crystal; symmetry; system; functional; result
orthorhombic LiCaN; Pnma, #62; (0 1 0) surface, film thickness 5.4 Å; HSE06@PBE; theoretical energy gap 1.5 eV
GeSi2N4; Pm; neutral Si vacancy (site 1 of 4), 28-atom cell, from the pure elements; PBE; formation energy 11.1 eV